compound & space group & case & functional & remark & result \\
\hline
Ti3SiC2 & P63/mmc & H trapped at a vacancy of C, H next to 6 Ti & r²SCAN & - & shortest H-Ti distance 2.11 Å; distance of H from the nearest ideal C site (a vacated one) 0.08 Å \\
amorphous In-Ga-Zn oxide (In:Ga:Zn = 2:1:3) & - & 12 O atoms (those within 4 Å of the defect) at an O vacancy (charge +2; the missing O was bonded to 1 In, 1 Ga and 2 Zn; nearest metals Zn at 2.1 Å, Zn at 2.3 Å, In at 2.4 Å, Ga at 2.4 Å and Zn at 3.3 Å) & r²SCAN & not checked against measurements; a learned potential made the glass; without the cell's charged background, about 0.2 eV higher per unit of positive charge & mean initial-state O 1s binding-energy shift (relative to the same atoms without the defect) 0.43 eV \\
α-quartz SiO2(0001) with 9.7 geminal silanol groups/nm², dosed with 5.6 HCl/nm² & - & one impact of a neutral 25 eV Ar atom, impinging along the normal, aimed 0.1 Å from the highest Si, with the line 1.22 Å from an Cl atom 0.6 Å over the top and 0.10 Å from an Si atom 1.1 Å under the top, surface at 0 K & r2SCAN molecular dynamics & one trajectory, not a mean & greatest depth of the Ar (below the host's highest atom, negative above it) -0.39 Å; closest approach of the projectile to any Cl atom 1.87 Å; closest approach of the projectile to any H atom 1.77 Å; closest approach of the projectile to any O atom 1.90 Å; closest approach of the projectile to any Si atom 2.15 Å \\
amorphous In-Zn oxide (In:Zn = 2:1) & - & In atom (bonded to 5 O; 3.88 Å from the defect) at an O vacancy holding one H (charge +1; as H on metal; the missing O was bonded to 1 In and 2 Zn; nearest metals Zn at 1.9 Å, In at 1.9 Å, Zn at 2.4 Å, In at 3.4 Å and In at 3.5 Å) & r²SCAN & such values missed their lab check, which had only other elements; a learned potential made the glass & quadrupole coupling C_Q of ¹¹⁵In -203 MHz; field-gradient asymmetry η 0.58 \\
fluorinated m-HfO2(001) with 7.6 bridging F/nm² & - & C atom (bonded to 2 H, C and Zn, and to Hf of the surface) of intact adsorbed ZnEt2, surface coverage 0.95 nm⁻² & r2SCAN+rVV10 & one of several forms of this termination; the surface is metastable, as it has a lower form & bond length C-H 1.10 Å; bond length C-C 1.54 Å; bond length C-Zn 2.02 Å; bond length C-Hf (to the surface) 2.64 Å; height above the adsorbate-free surface's top heavy atom 1.5 Å \\
interstitial F in the Cu(111) subsurface & - & F adlayer at 5.9 at./nm² (3 at./cell), most weakly held atom buried at its energetically preferred site no more than 2.15 Å down, rest of the layer still on the surface & rev-vdW-DF2 & this method missed its lab check on pure metals; a host atom moved far off its site; metastable, as a structure with another adatom moved lies lower & energy relative to F on the surface 2.23 eV \\
wurtzite GaN & P63mc & Pt on Ga's site, charge +1, spin 1, about Cs symmetry, nucleus: Ga with 4 N at 1.93 to 1.96 Å, 3.22 Å from the atom with the most spin & PBEsol on HSE06 geometries & the ground state is unsure & quadrupole coupling eQVzz/h of ⁶⁹Ga 9.24 MHz; net spin on the atom (in its Voronoi cell) 0.004 electrons \\
HF* → F* + H* on Si-terminated tetragonal WSi2(112) with 16.9 F/nm² precoverage & - & A = 1.24 nm² & RPBE//rev-vdW-DF2 & the surface itself rearranges; the layer has a lower arrangement that the search missed; may include a further rebuilding of the surface & activation barrier from the adsorbed reactant 1.45 eV \\
ZrN & Fm-3m & randomly placed B atoms on N sites, 2.9 per 100 lattice sites, or 6% of the N sites & PBEsol & - & density 7.30 g/cm³; volume change from the perfect crystal with as many sites (uncertain by 0.5 points or more) 1.1 % \\
reaction HF* + O* → OH* + F* on Al/Cu-terminated η2-CuAl(001) (axes b < c < a) & - & - & harmonic transition-state theory on optB88-vdW//rev-vdW-DF2 & the same calculation in rev-vdW-DF2 missed its lab check on barriers & log10 of the forward rate constant in s⁻¹ (200 °C, per site at unit coverages) 12.0; log10 of the forward rate constant in s⁻¹ (300 °C, per site at unit coverages) 12.1; log10 of the forward rate constant in s⁻¹ (400 °C, per site at unit coverages) 12.3; log10 of the backward rate constant in s⁻¹ (300 °C, per site at unit coverages) -2.2 \\
amorphous In-Zn oxide (In:Zn = 1:5) & - & O atom (neighbours Zn at 1.94 Å (which has 3 O), Zn at 2.00 Å (4 O), Zn at 2.00 Å (4 O), Zn at 2.09 Å (4 O); 2.35 Å from the defect) at an O vacancy (charge +2; the missing O was bonded to 4 Zn; nearest metals Zn at 2.0 Å, Zn at 2.4 Å, Zn at 2.4 Å, Zn at 2.5 Å and Zn at 3.2 Å), 1 eV broadening, energy scale calibrated to ZnO's measured peak & r2SCAN with a full core hole & not checked against measurements; a learned potential made the glass; includes a lasting rearrangement of the glass & peak cross-section of the O K-edge absorption (1st of 3 peaks) 0.99 Mb; peak cross-section of the O K-edge absorption (2nd of 3 peaks) 0.83 Mb; peak cross-section of the O K-edge absorption (3rd of 3 peaks) 0.45 Mb \\
reduced-density amorphous InGaZnO4 (ρ = 5.24 g cm⁻³) & - & Ga atom (neighbours O at 1.83, 1.89, 1.97, 1.99 and 2.02 Å; nearest metal Ga at 2.81 Å; 6.76 Å from the defect) at an O vacancy holding one H (charge 0; as H on metal; the missing O was bonded to 2 Ga and 1 Zn; nearest metals Zn at 1.8 Å, Ga at 2.0 Å, Ga at 2.8 Å, Ga at 3.7 Å and Ga at 4.0 Å) & LAK on r2SCAN geometries & a learned potential made the glass; this form is never the stable one in HSE06 & net s spin on the atom (in its PAW sphere) 0.003 electrons; net p spin on the atom (in its PAW sphere) 0.001 electrons; net d spin on the atom (in its PAW sphere) 0.000 electrons \\
SiH2CH3(ads) on CoSi2(111) with Si termination and a precoverage of 16.1 Si/nm² & - & A = 1.12 nm² & rev-vdW-DF2 & - & shortest bond from adsorbate Si to surface Si 2.37 Å; C-H bond length within the adsorbate 1.10 Å; C-Si bond length within the adsorbate 1.88 Å; Si-H bond length within the adsorbate 1.50 Å \\
cubic diamond (C) & - & substitutional selenium dopant (Se_C), spin magnetic moments of 1 and 0 μB in charge states +1 and 0, respectively & DD-r2SCAN & - & transition level above valence band (+1/0) 4.08 eV; transition level below conduction band (+1/0) 1.50 eV \\
tetragonal (P42/nmc) ZrO2 with Gd on 12.5% of the cation sites and compensating vacancies on 3.12% of the O sites & - & clamped to the polar phase's (001) plane at +2% biaxial strain, in its own lowest orientation, one quasi-random Zr28Gd4O62 cell & r2SCAN+rVV10 & not checked against measurements; the tetragonal cell is distorted, and is tetragonal only on average; 4f levels left out & calculated band gap (counting any defect levels) 4.29 eV \\
MgO & Fm-3m & boron–titanium defect pair (B_Mg–Ti_Mg), charge +1, spin 1, about C1 symmetry, nucleus: O with 4 Mg at 2.01 to 2.08 Å and 1 Ti at 2.08 Å, 2.08 Å from the atom with the most spin & HSE06 & - & principal ¹⁷O hyperfine value (smallest in size) -1.87 MHz; principal ¹⁷O hyperfine value (middle in size) 2.88 MHz; principal ¹⁷O hyperfine value (largest in size) 3.87 MHz; core-polarization part of the isotropic ¹⁷O hyperfine coupling 0.38 MHz \\